Calculated properties

When CuSbS<sub>4</sub> (C2/c) is calculated with rVV10, the hole conductivity effective mass (directional harmonic mean) is 1.143 mₑ, the polycrystalline shear modulus in the Voigt-Reuss-Hill approximation is 7.55 GPa, the polycrystalline Young's modulus (Hill) is 20.22 GPa, the max. Γ phonon freq. (computed cell) is 382.0 cm-1 and the isotropic Poisson ratio (VRH) is 0.339.
When Na<sub>2</sub>HgSiS<sub>4</sub> (I-42m) is calculated with vdW-DF3-opt2, the volume is 24.4 Å³ per atom.
When the Pd-In-Hf compound Pd<sub>2</sub>InHf (Cmmm) is calculated with r2SCAN meta-GGA, the lattice parameter a is 4.764 angstrom, the lattice parameter b is 4.767 angstrom, the cell length c is 6.381 angstrom, the ρ<sub>calc</sub> is 11.60 g/cc, the average nearest-neighbor distance is 2.830 angstrom and the average distance from Hf to its 8 nearest neighbors is 2.792 angstrom.
When Li<sub>2</sub>CaMgBr<sub>4</sub>Cl<sub>2</sub> (P1) is calculated with r2SCAN meta-GGA, the average distance from Br to its 4 nearest neighbors is 2.764 angstrom.